Simulation summary

a Ga vacancy with added 3 H near the interface of Al2O3 on GaN(0001), 0.8 Å into the GaN from interface 1, the Ga face, (0001), of GaN against Al2O3 by HSE (remark: one site in one model; the defect moves or rebonds away from this site; its depth differs with its charge; this method missed its lab check) → 14N isotropic hyperfine interaction at the main spin-bearing atom, charge state +5 18.0 MHz
V_Ga near the Al$_2$SiO$_5$/GaN(0001) interface, GaN side of interface 1, the Ga-face (0001) of GaN facing Al$_2$SiO$_5$, 6.1 Å in, 4 N neighbours by HSE (remark: one site in one model; this method missed its lab check) → 14N isotropic hyperfine interaction at the main spin-bearing atom, charge state -1 18.5 MHz
Ga vacancy (V_Ga) near the heterojunction of pseudomorphic Al$_{0.5}$Ga$_{0.5}$N with GaN(0001), d = 4.1 Å from interface 1 into Al$_{0.5}$Ga$_{0.5}$N, the Ga face (0001) of GaN against Al$_{0.5}$Ga$_{0.5}$N, 4-fold N coordination by HSE (remark: one site in one model; this method missed its lab check) → 14N isotropic hyperfine interaction at the main spin-bearing atom, charge state -2 31.8 MHz
O vacancy with 2 N in place of 2 O beside it near the interface of orthorhombic Hf0.5Zr0.5O2(100) on amorphous Al2O3, depth in a-Al$_2$O$_3$ = 0.0 Å, relative to interface 1 by HSE (remark: one site in one model; involves a charge at which two N have bonded as N2 or its anion; this method missed its lab check) → 14N isotropic hyperfine interaction at the main spin-bearing atom, charge state +3 20.0 MHz
near-interface V_O–N defect in the a-SiO$_2$/β-Ga$_2$O$_3$($\bar{2}$01) stack, 1.0 Å into β-Ga$_2$O$_3$ from interface 1 by HSE (remark: one site in one model; this method missed its lab check) → 14N isotropic hyperfine interaction at the main spin-bearing atom, charge state +2 29.1 MHz
interstitial C near the interface of nitrided SiO2 on 4H-SiC(11-20), 2.3 Å into the 4H-SiC from interface 2, bonded to 1 C + 1 N + 1 Si at charge +2, bonded to 4 Si at charge -1 by HSE (remark: one site in one model; the defect moves or rebonds away from this site; this method missed its lab check) → 14N isotropic hyperfine interaction at the main spin-bearing atom, charge state +1 31.8 MHz
interstitial N near the interface of amorphous Al2O3 on amorphous InGaZn4O7, 1.7 Å into the amorphous InGaZn4O7 from interface 1, bonded to 1 Al + 2 O at charge +3, bonded to 1 O + 3 Zn at charge -1 by HSE (remark: one site in one model; its depth differs with its charge; this method missed its lab check) → 14N isotropic hyperfine interaction at the main spin-bearing atom, charge state +2 37.0 MHz
O vacancy plus N close to the interface between monoclinic-phase HfO$_2$(001) and amorphous SiO$_2$, at a depth of 1.5 Å in monoclinic HfO$_2$ from interface 1 by HSE (remark: one site in one model; this method missed its lab check) → 14N isotropic hyperfine interaction at the main spin-bearing atom, charge state +4 38.3 MHz
an O vacancy with added NH near the interface of amorphous HfO2 on amorphous Al2O3, 0.1 Å into the amorphous Al2O3 from interface 1 by HSE (remark: one site in one model; its depth differs with its charge; this method missed its lab check) → 14N isotropic hyperfine interaction at the main spin-bearing atom, charge state +3 36.5 MHz
•N≡Ga3 dangling bond with an added F, near the interface of SiO$_2$ on polar-face Al$_{0.25}$Ga$_{0.75}$N, 1.1 Å from the SiO$_2$/N-face Al$_{0.25}$Ga$_{0.75}$N(000$\bar{1}$) interface (interface 2), on the Al$_{0.25}$Ga$_{0.75}$N side by HSE (remark: one site in one model; the passivant doesn't stay bonded at the defect; the defect moves or rebonds away from this site; this method missed its lab check) → 14N isotropic hyperfine interaction at the main spin-bearing atom, charge state -1 39.6 MHz
V_Ga near the interface of Si$_3$N$_4$ on polar Al$_{0.25}$Ga$_{0.75}$N surfaces, IF 1, metal-face (0001) Al$_{0.25}$Ga$_{0.75}$N against Si$_3$N$_4$, depth 3.2 Å in Al$_{0.25}$Ga$_{0.75}$N, NN: 4 N by HSE (remark: one site in one model; this method missed its lab check) → 14N isotropic hyperfine interaction at the main spin-bearing atom, charge state 0 11.1 MHz
a Si dangling bond (backed by three N) with added SH near the interface of Si3N4 on the polar faces of GaN, 5.1 Å into the amorphous Si3N4 from interface 2, the N face, (000-1), of GaN against Si3N4 by HSE (remark: one site in one model; the defect moves or rebonds away from this site; this method missed its lab check) → 14N isotropic hyperfine interaction at the main spin-bearing atom, charge state +1 28.9 MHz